First-principles data

Calculations on a (101̄0) surface slab of Sc₃RhAl₃Sn₂ (≈12-Å-thick layer with the outermost Sc substituted by Zr, indices in the ordered crystal's lattice basis) with HSE06 (remark: doubtful) yield a N(E) within ~0.2 eV of EF of 0.222 states/eV per atom.
With HISS, we obtain for the (112̄0) facet of trigonal Sr₂CN₂F₂ [P3̄m1, No. 164] (10.0 Å thick) an E_vac − E_CBM of 0.84 eV.
Calculations on the (110) facet of L21 ScCu₂Ga (6.5 Å thick) with r2SCAN+SOC yield a surface energy per unit area of 1.49 J/m^2.
With HSE06+D3, we obtain for 1T-vanadium(II) bromide (remark: not the ground state) a unit cell dimension a of 3.822 angstrom, a unit-cell parameter c of 6.302 angstrom, a volumetric mass density of 4.389 g/cc, an average nearest-neighbor distance ⟨dNN⟩ of 2.645 angstrom and an average spacing between neighboring layers of 6.302 angstrom. Measurements on it find a = 3.768, c = 6.18 Å (CdI2 type) and a density of 4.52 g/cm³ (CdI2 type, 293 K, pyknometry).